Calculated properties

With PBEsol, we obtain for Mo replacing Sn in kesterite copper zinc tin sulfide (substitution level 1/5) a total spin moment per cell of 1.998 μB and a largest atomic spin magnetic moment of 1.127 μB.
With PBEsol, we obtain for a neutral S vacancy in ScAsS in P4/nmm (48-atom cell) (remark: doubtful: the moment doesn't fit the electron count, so bands are partly filled on this k-mesh) a total spin moment per cell of 1.182 μB and a largest atomic spin magnetic moment of 0.077 μB.
With HSE06, we obtain for Co substituting for Hf in cotunnite HfO2 in Pnma (25% Co) a total spin moment per cell of 1 μB and a largest atomic spin magnetic moment of 1.343 μB.
With PBEsol, we obtain for W replacing Si in Bi2Si3O9 in P63/m (substitution level 1/6) a total spin moment per cell of 2 μB.
With r2SCAN+rVV10, we obtain for Zn replacing Cu in Cs4Cu2SbBi in Amm2 (substitution level 1/8) a total spin moment per cell of 0.995 μB and a largest atomic spin magnetic moment of 0.089 μB.
Calculations on P substituting for O in ilmenite-type LiNbO3 in R-3 (1 in 24) with vdW-DF-cx yield a total spin moment per cell of 1 μB and a largest atomic spin magnetic moment of 0.603 μB.
With TASK, we obtain for Ti replacing Al (site 1 of 2) in InAl2As3 in Cc (substitution level 1/12) a total spin moment per cell of 1 μB and a largest atomic spin magnetic moment of 0.998 μB.
Calculations on C replacing N (site 1 of 9) in BiN9 in P-1 (substitution level 1/36) with PBEsol+D3(BJ) yield a total spin moment per cell of 1 μB and a largest atomic spin magnetic moment of 0.328 μB.